DFT results

Q: What does hybrid DFT (HSE06) give for Sn<sub>4</sub>Rh (P4/nbm)?
A: The calculated bandgap is 0.00 eV.

Task: estimate the MS0 result for the (11-20) face of Cd<sub>2</sub>MgSe<sub>3</sub> (P-3m1) (film 7.9 angstroms in thickness).
Answer: calculated bandgap 0.78 eV

Task: estimate the hybrid DFT (HSE06) result for the (010) face of CoAgF<sub>4</sub> (Cmmm) (film 10.9 angstroms in thickness) (remark: not the ground state).
Answer: calculated bandgap 2.58 eV

Task: estimate the hybrid DFT (HSE06) result for In<sub>4</sub>Ag<sub>4</sub>Se<sub>3</sub>S<sub>5</sub> (P1).
Answer: calculated bandgap 1.47 eV

Q: What does SG4 give for Ni<sub>4</sub>SrP<sub>2</sub> (Cmmm)?
A: The calculated bandgap is 0.00 eV.

Task: estimate the hybrid DFT (HSE06) result for the (110) face of Ru<sub>4</sub>WTi<sub>5</sub> (P4/mmm) (film 8.6 angstroms in thickness).
Answer: calculated bandgap 0.00 eV

Task: estimate the v2-sregTM result for the (001) face of Sc<sub>2</sub>SbSe (Pmmn) (film 13.8 angstroms in thickness).
Answer: calculated bandgap 0.00 eV

Task: estimate the HSEsol result for the (100) face of TiMgLi<sub>2</sub>O<sub>4</sub> (I-4m2) (film 4.0 angstroms in thickness).
Answer: calculated bandgap 5.35 eV

Q: What does hybrid DFT (HSE06) give for the (100) face of GaNa<sub>3</sub>I<sub>4</sub> (I4/mmm) (film 16.0 angstroms in thickness)?
A: The calculated bandgap is 3.06 eV.

Q: What does optPBE-vdW give for the (001) face of Nb<sub>3</sub>TaO<sub>8</sub> (Immm) (film 10.5 angstroms in thickness)?
A: The calculated bandgap is 0.00 eV.

Task: estimate the DFT-PBEsol result for the (111) face of L12 In<sub>3</sub>Yb (film 5.3 angstroms in thickness).
Answer: calculated bandgap 0.00 eV

Q: What does r2SCAN+D3(BJ) give for a nanosheet of WNb<sub>2</sub>S<sub>5</sub>Se (Cm) (2L)?
A: The calculated bandgap is 0.00 eV.